{"compound": "amorphous SiO2 (4.1 OH/nm²)", "system": "etch step (*O)3SiF + HF(g) + H2O(g) → (*O)2SiF2 + *OH + H2O(g) (HF breaking the Si-O back bond, with H2O as the proton's relay), reactant-state bonds at one Si centre: r(Si–F) = 1.59 Å, r(Si–O) = 1.60/1.62/1.63 Å, cell area = 1.45 nm²", "method": "ωB97M-V//r2SCAN+rVV10 with a CCSD(T) cluster correction", "remark": "not checked against measurements; a better way to the gas may need less; one patch of a glass that a learned potential made; one site of one small amorphous model; the reference surface relaxed to a lower form; the surface is metastable, as it has a lower form", "desorption energy of the gaseous product [eV]": 0.57}
{"compound": "amorphous InGaZnO4 of low density (4.75 g/cm³)", "system": "O atom (neighbours Ga at 1.82 Å (which has 4 O), Zn at 1.90 Å (4 O), In at 2.10 Å (4 O); 3.04 Å from the defect) at an O vacancy (charge +1; the missing O was bonded to 1 In and 1 Ga; nearest metals Ga at 1.9 Å, In at 1.9 Å, In at 3.2 Å, Zn at 3.5 Å and Zn at 3.9 Å)", "method": "HSE06 on r2SCAN geometries", "remark": "not checked against measurements; a learned potential made the glass; this form is never the stable one in HSE06", "isotropic ¹⁷O hyperfine coupling [MHz]": -36.3, "principal ¹⁷O hyperfine value (smallest in size) [MHz]": -22.8, "principal ¹⁷O hyperfine value (middle in size) [MHz]": -23.2, "principal ¹⁷O hyperfine value (largest in size) [MHz]": -62.9}
{"compound": "polar orthorhombic HfO2", "space_group": "Pca21, orthorhombic", "system": "C_{O}, charge +1, spin 1/2, on the O site with 4 Hf at a mean 2.18 Å, about C1 symmetry, nucleus: Hf with 6 O at 2.05 to 2.25 Å and 1 C at 2.36 Å, 2.36 Å from the atom with the most spin", "method": "r2SCAN on HSE06 geometries", "remark": "the electron may be partly the host's own; the isotropic part lacks core polarization", "isotropic ¹⁷⁷Hf hyperfine coupling a [MHz]": 72.2, "axial ¹⁷⁷Hf hyperfine coupling b (A∥ = a + 2b) [MHz]": 7.44}
{"compound": "Nb at the symmetric [1-210] tilt grain boundary with (10-12) boundary plane in hcp Ru", "system": "solute coverage of one atom per 0.69 nm²", "method": "r2SCAN", "remark": "not checked against measurements", "free-surface segregation energy from a substitutional site in bulk Ru (negative if bound) (solute at its most stable site on either fracture surface) [eV]": -0.53}
{"compound": "Si(100)-(2×1), with one H on each dimer atom", "system": "tetrakis(dimethylamido)hafnium adsorbed on a full inhibitor layer of butylphosphonic acid (bound by BuPO3H2 + H* → PC4H10O3* + H2; 5.1 per nm²), 1.18 nm² cell", "method": "transition-state theory on rev-vdW-DF2//r2SCAN+rVV10", "remark": "not checked against measurements; with estimated vibrations", "log10 of the rate constant of molecular desorption in s⁻¹ (150 °C)": 11.8}